Simulation summary

According to r2SCAN+rVV10 on rescaled r2SCAN geometries, the V_Zr–He complex in NZr (Fm$\bar{3}$m, no. 225) (He next to 6 N) (remark: not checked against measurements) has a binding energy of interstitial He to the vacancy (positive if they attract, without zero-point energy) of 3.38 eV and a binding energy of interstitial He to the vacancy (positive if they attract, with zero-point energy from r2SCAN) of 3.43 eV.

At the r2SCAN+rVV10 on rescaled r2SCAN geometries level, the V_Au–He complex in Al$_2$Au (Fm$\bar{3}$m, no. 225) (He next to 8 Al and 5 Au) (remark: not checked against measurements; a site further from the vacancy may bind it more) shows a binding energy of interstitial He to the vacancy (positive if they attract, without zero-point energy) of -0.09 eV and a binding energy of interstitial He to the vacancy (positive if they attract, with zero-point energy from r2SCAN) of -0.09 eV.

According to PBEsol on rescaled r2SCAN geometries, the V_Ti–He complex in Si$_2$Ti (Cmcm, no. 63) (He next to 10 Si) (remark: not checked against measurements) has a binding energy of interstitial He to the vacancy (positive if they attract, without zero-point energy) of 2.78 eV and a binding energy of interstitial He to the vacancy (positive if they attract, with zero-point energy from r2SCAN) of 2.82 eV.